DFT results

C12H11IN2O in P-1, triclinic
functional: r2SCAN+rVV10
energy separation ΔE to the next valence band: 0.09 eV

Ni2CoSe6 in C2/m
functional: r2SCAN+rVV10
remark: elastically unstable
elastic tensor component C44: 31.2 GPa
elastic tensor component C55: 8.8 GPa
elastic tensor component C66: -6.7 GPa
elastic tensor component C15: -0.5 GPa
elastic tensor component C25: -19.0 GPa
elastic tensor component C35: -14.6 GPa

CaZn3O4 in Cm, monoclinic
functional: DFT-r2SCAN
elastic tensor component C11: 161 GPa
elastic tensor component C12: 98.4 GPa
elastic tensor component C13: 99.5 GPa
elastic tensor component C22: 180 GPa
elastic tensor component C23: 102 GPa
elastic tensor component C33: 167 GPa

KNi3AlSi3O10(OH)2 in P1
functional: r2SCAN+U
VBM offset between the two spin channels: 0.80 eV
absolute difference between majority- and minority-spin CBM energies: 0.06 eV